DFT results

Formula	Case	Theory	Remark	Result
Ni_Pt point defect in suspended monolayer 1T-PtS2	-	dielectric-dependent range-separated hybrid r2SCAN	a charge is only barely stable	stable charge state at midgap Fermi level 0.00 e; q_max (stable charge states) 1 e; most negative stable charge state -1 e
gaseous AuCl2	name: gold dichloride	binary-encounter-Bethe (BEB) theory on Hartree-Fock orbitals with an ωB97M-V threshold	not checked against measurements; Hartree-Fock's electronic state may differ from DFT's	total electron ionization cross section at 100 eV 10.5 Å²; total electron ionization cross section at 200 eV 8.47 Å²; total electron ionization cross section at 500 eV 5.06 Å²; total electron ionization cross section at 1000 eV 3.09 Å²
niobium-doped P6₃mc ZnO with 2.08% substitution on the zinc sublattice (8.8×10²⁰ dopant atoms/cm³)	periodic array of neutral dopants, at the undoped r2SCAN lattice, site symmetry m, no spin-orbit coupling	TASK on r2SCAN geometries	not checked against measurements; another form is close in energy, and other methods may prefer it; dopant states pin the Fermi level, so the carrier count is an estimate	total magnetization per dopant atom 1.44 μB; local magnetic moment of Nb 1.14 μB; mag. moment on the atoms bonded to Nb -0.02 μB
β-Si3N4(0001) surface terminated with 6.0 NH2 and 6.0 NH per nm²	band of the antisymmetric Si-N stretch of N bonded to Hf and two Si (one mode per cell) at the reacting site before the step N-HfCl3* + NH3 → N-HfCl2(NH2)* + HCl (earlier: HfCl4 binds at N-H and loses Cl as HCl), 1.5 nm² per periodic cell	r2SCAN+rVV10	not checked against measurements	IR intensity per cell with the field normal to the surface 60 km/mol